First-principles data

Within LC-ωPBE-D3(BJ)/SMD//B3LYP-D4, the aqueous cleavage of the Hf-O bond of Hf(OH)3-OY(OH)2(H2O) (a cluster model of doped or mixed HfO2) by HF2⁻ (3 further explicit waters, etchant at 1 mol/L, a path on which the metal first binds the new group) (remark: this method missed its lab check; the change with temperature is unreliable; rough, as its top isn't a saddle; the metal has fewer neighbors than in many solids, so may react far more easily than its film; the metal may hold too few waters; ωB97M-V's barriers on metals are below measured ones; forms with a further bridge, which can be much lower, were left out) is found to have a per-bond log10 TST rate (rate in s⁻¹) for 1 M etchant at T = 80 °C of 5.2. Within r2SCAN-D4/SMD//B3LYP-D4, hydrolytic silicon–silicon bond rupture facilitated by ethane-1,2-diamine in a SiH(SiH₃)₂-SiH₃ cluster representing silicon in aqueous medium (3 further explicit waters, etchant at 1 mol/L, associative path) (remark: this method missed its lab check; the change with temperature is unreliable) is found to have a per-bond log10 TST rate (rate in s⁻¹) for 1 M etchant at T = 80 °C of 1.0. Within DLPNO-CCSD(T)/CBS//B3LYP-D4 plus ωB97M-V/SMD solvation, the oxidation of the Si–H bond in SiH₃-H by peracetic acid in aqueous solution (3 further explicit waters, etchant at 1 mol/L, one-step oxidation) (remark: this method missed its lab check; the change with temperature is unreliable) is found to have a per-bond log10 TST rate (rate in s⁻¹) for 1 M etchant at T = 80 °C of -8.4. aqueous silicon–hydrogen bond oxidation in the Si(SiH₃)₃–H cluster model of Si with H₂O₂ as the oxidizer (3 further explicit waters, etchant at 1 mol/L, multistep oxidation) was studied in r2SCAN-D4/SMD//B3LYP-D4 (remark: this method missed its lab check; the change with temperature is unreliable), where its per-bond log10 TST rate (rate in s⁻¹) for 1 M etchant at T = 80 °C equals -5.2. Within ωB97M-V/C-PCM//B3LYP-D4, the aqueous cleavage of the Si-O bond of Si(OH)-O at a corner of the prism Si6O9, on the edge between its two triangles, whose other corners bear H (a cluster model of SiO2) by H3PO4 (3 further explicit waters, etchant at 1 mol/L, associative path) (remark: this method missed its lab check; the change with temperature is unreliable) is found to have a per-bond log10 TST rate (rate in s⁻¹) for 1 M etchant at T = 80 °C of -1.7 and a per-bond log10 TST rate (rate in s⁻¹) for 1 M etchant at T = 160 °C of -1.0. Si–N bond cleavage in Si(CH₃)₃-NHSiH₃ (a cluster model of SiCN) by F⁻ in aqueous solution (3 further explicit waters, etchant at 1 mol/L, direct path with no adduct) was studied in r2SCAN-D4/SMD//B3LYP-D4 (remark: this method missed its lab check; the change with temperature is unreliable; ωB97M-V's Si-N barriers are far below those from measured etch rates), where its per-bond log10 TST rate (rate in s⁻¹) for 1 M etchant at T = 80 °C equals -2.9. the aqueous cleavage of the Ti-N bond of Ti(OH)3-NHTi(OH)3 (a cluster model of the oxidised surface of a nitride of Ti) by F⁻ (3 further explicit waters, etchant at 1 mol/L, a path on which the metal first binds the new group) was studied in ωB97M-V/C-PCM//B3LYP-D4 (remark: this method missed its lab check; the change with temperature is unreliable; the metal has fewer neighbors than in many solids, so may react far more easily than its film; the metal may hold too few waters; ωB97M-V's barriers on metals are below measured ones; forms with a further bridge, which can be much lower, were left out), where its per-bond log10 TST rate (rate in s⁻¹) for 1 M etchant at T = 80 °C equals 11.8. Within LC-ωPBE-D3(BJ)/SMD//B3LYP-D4, the aqueous cleavage of the Si-N bond of Si(NH2)3-NHSi(OH)3 (a cluster model of silicon nitride) by HF with H3O⁺ (3 further explicit waters, etchant at 1 mol/L, its parts already together, associative path) (remark: this method missed its lab check; the change with temperature is unreliable; probably overstates the barrier, as another protonated group would leave first; another path, with a much lower barrier, may be taken instead; ωB97M-V's Si-N barriers are far below those from measured etch rates) is found to have a log10 of the per-bond transition state theory rate in s⁻¹ at 80 °C with 1 M preformed etchant complex of 2.8. Si–N bond cleavage in Si(OH)₃-N(CH₃)₂ (a cluster model of SiCN) by H₃PO₄ in aqueous solution (3 further explicit waters, etchant at 1 mol/L, associative path) was studied in PBE0-D3(BJ)/SMD//B3LYP-D4 (remark: this method missed its lab check; the change with temperature is unreliable; ωB97M-V's Si-N barriers are far below those from measured etch rates), where its per-bond log10 TST rate (rate in s⁻¹) for 1 M etchant at T = 80 °C equals 8.9 and its per-bond log10 TST rate (rate in s⁻¹) for 1 M etchant at T = 160 °C equals 9.5. Within ωB97M-V/C-PCM//B3LYP-D4, Si–O bond cleavage in Si(OSiH₃)F₂-OSiH₃ (a cluster model of SiO₂) by HF in aqueous solution (no further explicit waters, etchant at 1 mol/L, associative path) (remark: this method missed its lab check; the change with temperature is unreliable) is found to have a per-bond log10 TST rate (rate in s⁻¹) for 1 M etchant at T = 80 °C of -4.7. Within DLPNO-CCSD(T)/CBS//B3LYP-D4 plus ωB97M-V/SMD solvation, oxidation by aqueous peracetic acid (PAA) of the Si-H bond in silicon modeled as a Si(SiH₃)₃-H cluster (3 further explicit waters, etchant at 1 mol/L, one-step oxidation) (remark: this method missed its lab check; the change with temperature is unreliable; B3LYP-D4 and ωB97M-V disagree, so the saddle may be misplaced) is found to have a per-bond log10 TST rate (rate in s⁻¹) for 1 M etchant at T = 80 °C of -6.8. Within LC-ωPBE-D3(BJ)/SMD//B3LYP-D4, the aqueous cleavage of the Si-O bond of Si(CH3)2(OH)-OSi(OH)3 (a cluster model of a low-k organosilicate) by water (3 further explicit waters, in pure water, associative path) (remark: this method missed its lab check; the change with temperature is unreliable) is found to have a decadic logarithm of the Eyring–Polanyi rate per bond in s⁻¹ at 80 °C in neat water of -8.0 and a decadic logarithm of the Eyring–Polanyi rate per bond in s⁻¹ at 160 °C in neat water of -5.9. the Si(OSiH₃)₂(OH)-OSiH₃ + OH⁻ + N(CH₃)₄⁺ reaction (aqueous, Si-O cleavage, SiO₂ cluster model) (3 further explicit waters, etchant at 1 mol/L, its parts already together, associative path) was studied in LC-ωPBE-D3(BJ)/SMD//B3LYP-D4 (remark: this method missed its lab check; the change with temperature is unreliable), where its log10 of the per-bond transition state theory rate in s⁻¹ at 80 °C with 1 M preformed etchant complex equals 2.8. Within PBE0-D3(BJ)/SMD//B3LYP-D4, the aqueous cleavage of the Si-N bond of Si(NH2)F2-NH2 (a cluster model of silicon nitride) by H3PO4 (3 further explicit waters, etchant at 1 mol/L, associative path) (remark: this method missed its lab check; the change with temperature is unreliable; ωB97M-V's Si-N barriers are far below those from measured etch rates) is found to have a per-bond log10 TST rate (rate in s⁻¹) for 1 M etchant at T = 80 °C of 4.5 and a per-bond log10 TST rate (rate in s⁻¹) for 1 M etchant at T = 160 °C of 6.3. Within r2SCAN-D4/SMD//B3LYP-D4, Si-C cleavage by HF₂⁻(aq) in Si(OH)₃-CH₂SiH₃ (cluster model for SiC or SiCO) (4 further explicit waters, etchant at 1 mol/L, associative path) (remark: this method missed its lab check; the change with temperature is unreliable) is found to have a per-bond log10 TST rate (rate in s⁻¹) for 1 M etchant at T = 80 °C of -7.8. the aqueous cleavage of the Al-O bond of [Al(H2O)5-OH2]³⁺ by water (3 further explicit waters, in pure water, water exchange) was studied in DLPNO-CCSD(T)/CBS//B3LYP-D4 plus ωB97M-V/SMD solvation (remark: this method missed its lab check; the change with temperature is unreliable; continuum solvation is poor at so high a charge; ωB97M-V's barriers on metals are below measured ones), where its decadic logarithm of the Eyring–Polanyi rate per bond in s⁻¹ at 80 °C in neat water equals 4.4 and its decadic logarithm of the Eyring–Polanyi rate per bond in s⁻¹ at 160 °C in neat water equals 6.0. Si–O bond cleavage in Si(OSiH₃)(OH)F-OSiH₃ (a cluster model of SiO₂) by H₃PO₄ in aqueous solution (3 further explicit waters, etchant at 1 mol/L, associative path) was studied in r2SCAN-D4/SMD//B3LYP-D4 (remark: this method missed its lab check; the change with temperature is unreliable), where its per-bond log10 TST rate (rate in s⁻¹) for 1 M etchant at T = 80 °C equals 3.4 and its per-bond log10 TST rate (rate in s⁻¹) for 1 M etchant at T = 160 °C equals 3.1. Within LC-ωPBE-D3(BJ)/SMD//B3LYP-D4, the aqueous cleavage of the Si-O bond of Si(OH)2-O in the ring Si(OH)2O(SiH2O)3 (a cluster model of SiO2) by HF2⁻ (3 further explicit waters, etchant at 1 mol/L, associative path) (remark: this method missed its lab check; the change with temperature is unreliable) is found to have a per-bond log10 TST rate (rate in s⁻¹) for 1 M etchant at T = 80 °C of 3.8. Within r2SCAN-D4/SMD//B3LYP-D4, the rupture of the Si–N linkage of Si(OH)₃-N(SiH₃)₂, a molecular model of silicon nitride, by HF together with H₃PO₄ in aqueous medium (3 further explicit waters, etchant at 1 mol/L, its parts already together, associative path) (remark: this method missed its lab check; the change with temperature is unreliable; ωB97M-V's Si-N barriers are far below those from measured etch rates) is found to have a log10 of the per-bond transition state theory rate in s⁻¹ at 80 °C with 1 M preformed etchant complex of 3.4 and a log10 of the per-bond transition state theory rate in s⁻¹ at 160 °C with 1 M preformed etchant complex of 3.0. the aqueous oxidation of the Ge-Si bond of GeH-Si at a corner of a ten-atom cage cut from silicon and capped with H, as on a (111) face, with Si elsewhere (a cluster model of SiGe) by peracetic acid (3 further explicit waters, etchant at 1 mol/L, multistep oxidation) was studied in PBE0-D3(BJ)/SMD//B3LYP-D4 (remark: this method missed its lab check; the change with temperature is unreliable; ωB97M-V's barriers for Ge and SiGe are far above those from measured etch rates), where its per-bond log10 TST rate (rate in s⁻¹) for 1 M etchant at T = 80 °C equals -3.5. water-induced Zr–O bond scission in aqueous Zr(OH)₂F-OZr(OH)₃ (a molecular model of ZrO₂) (3 further explicit waters, in pure water, hydrolysis) was studied in LC-ωPBE-D3(BJ)/SMD//B3LYP-D4 (remark: this method missed its lab check; the change with temperature is unreliable; the metal has fewer neighbors than in many solids, so may react far more easily than its film; the metal may hold too few waters; ωB97M-V's barriers on metals are below measured ones; forms with a further bridge, which can be much lower, were left out), where its decadic logarithm of the Eyring–Polanyi rate per bond in s⁻¹ at 80 °C in neat water equals 4.6 and its decadic logarithm of the Eyring–Polanyi rate per bond in s⁻¹ at 160 °C in neat water equals 5.9. Within PBE0-D3(BJ)/SMD//B3LYP-D4, the aqueous cleavage of the Si-O bond of Si(CH3)3-OSi(OH)3 (a cluster model of a silylated oxide or low-k film) by HCl (3 further explicit waters, etchant at 1 mol/L, its parts already together, direct path with no adduct) (remark: this method missed its lab check; the change with temperature is unreliable) is found to have a log10 of the per-bond transition state theory rate in s⁻¹ at 80 °C with 1 M preformed etchant complex of -4.1. Within LC-ωPBE-D3(BJ)/SMD//B3LYP-D4, the aqueous cleavage of the Si-C bond of Si(OH)3-CH2SiH3 (a cluster model of SiC or SiCO) by two HF (3 further explicit waters, etchant at 1 mol/L, its parts already together, associative path) (remark: this method missed its lab check; the change with temperature is unreliable) is found to have a log10 of the per-bond transition state theory rate in s⁻¹ at 80 °C with 1 M preformed etchant complex of -13.8. Within ωB97M-V/C-PCM//B3LYP-D4, the oxidation of the Ge–Ge bond in the germanium cluster model GeH(GeH₃)(OH)–GeH₃ by HO₂⁻ in aqueous solution (3 further explicit waters, etchant at 1 mol/L, one-step oxidation) (remark: this method missed its lab check; the change with temperature is unreliable; ωB97M-V's barriers for Ge and SiGe are far above those from measured etch rates) is found to have a per-bond log10 TST rate (rate in s⁻¹) for 1 M etchant at T = 80 °C of 1.4. Within LC-ωPBE-D3(BJ)/SMD//B3LYP-D4, Sn–O bond cleavage in Sn(OH)₃-OSn(OH)₃ (a cluster model of SnO₂) by H₂SO₄ in aqueous solution (3 further explicit waters, etchant at 1 mol/L, its parts already together, a path on which the metal first binds the new group) (remark: this method missed its lab check; the change with temperature is unreliable; the metal has fewer neighbors than in many solids, so may react far more easily than its film; the metal may hold too few waters; ωB97M-V's barriers on metals are below measured ones; forms with a further bridge, which can be much lower, were left out) is found to have a log10 of the per-bond transition state theory rate in s⁻¹ at 80 °C with 1 M preformed etchant complex of 5.0 and a log10 of the per-bond transition state theory rate in s⁻¹ at 160 °C with 1 M preformed etchant complex of 6.5. the aqueous HO₂⁻ etch step that breaks the Si-O bond of the SiO₂ model cluster Si(OH)F₂-OSiH₃ but not the etchant's O-O bond (3 further explicit waters, etchant at 1 mol/L, associative path) was studied in r2SCAN-D4/SMD//B3LYP-D4 (remark: this method missed its lab check; the change with temperature is unreliable), where its per-bond log10 TST rate (rate in s⁻¹) for 1 M etchant at T = 80 °C equals 1.9. the aqueous cleavage of the Si-O bond of Si(OSiH3)F2-OSiH3 (a cluster model of SiO2) by H2F3⁻ (3 further explicit waters, etchant at 1 mol/L, associative path) was studied in PBE0-D3(BJ)/SMD//B3LYP-D4 (remark: this method missed its lab check; the change with temperature is unreliable), where its per-bond log10 TST rate (rate in s⁻¹) for 1 M etchant at T = 80 °C equals 5.2. Within ωB97M-V/C-PCM//B3LYP-D4, aqueous-phase rupture of the Ge–O linkage in GeF₃-OSiH₃, a cluster mimicking the oxide on SiGe, by HF in the presence of H₃O⁺ (3 further explicit waters, etchant at 1 mol/L, its parts already together, associative path) (remark: this method missed its lab check; the change with temperature is unreliable; rough, as its top isn't a saddle) is found to have a log10 of the per-bond transition state theory rate in s⁻¹ at 80 °C with 1 M preformed etchant complex of 3.3. water-induced In–O bond scission in aqueous In(OH)₂(H₂O)-OIn(OH)₂(H₂O) (a molecular model of In₂O₃) (3 further explicit waters, in pure water, hydrolysis) was studied in LC-ωPBE-D3(BJ)/SMD//B3LYP-D4 (remark: this method missed its lab check; the change with temperature is unreliable; the metal has fewer neighbors than in many solids, so may react far more easily than its film; the metal may hold too few waters; ωB97M-V's barriers on metals are below measured ones; forms with a further bridge, which can be much lower, were left out), where its decadic logarithm of the Eyring–Polanyi rate per bond in s⁻¹ at 80 °C in neat water equals 6.9 and its decadic logarithm of the Eyring–Polanyi rate per bond in s⁻¹ at 160 °C in neat water equals 7.9. Si–N bond cleavage in the silicon nitride cluster model SiF₃-NHSiH₃ by HF with acetic acid in aqueous solution (3 further explicit waters, etchant at 1 mol/L, its parts already together, associative path) was studied in ωB97M-V/C-PCM//B3LYP-D4 (remark: this method missed its lab check; the change with temperature is unreliable; ωB97M-V's Si-N barriers are far below those from measured etch rates), where its log10 of the per-bond transition state theory rate in s⁻¹ at 80 °C with 1 M preformed etchant complex equals 4.3. Si–C scission (cluster: Si(OSiH₃)₃-CH₃, model for: low-k OSG, etchant: HF, solvent: water) (3 further explicit waters, etchant at 1 mol/L, direct path with no adduct) was studied in r2SCAN-D4/SMD//B3LYP-D4 (remark: this method missed its lab check; the change with temperature is unreliable), where its per-bond log10 TST rate (rate in s⁻¹) for 1 M etchant at T = 80 °C equals -12.2. Within ωB97M-V/C-PCM//B3LYP-D4, the aqueous cleavage of the In-O bond of In(OH)2(H2O)-OZn(OH)(H2O)2 (a cluster model of an oxide of In, Ga, Zn or Sn, such as IGZO or ITO) by oxalic acid (3 further explicit waters, etchant at 1 mol/L, a path on which the metal first binds the new group) (remark: this method missed its lab check; the change with temperature is unreliable; the metal has fewer neighbors than in many solids, so may react far more easily than its film; the metal may hold too few waters; ωB97M-V's barriers on metals are below measured ones; forms with a further bridge, which can be much lower, were left out) is found to have a per-bond log10 TST rate (rate in s⁻¹) for 1 M etchant at T = 80 °C of 5.7.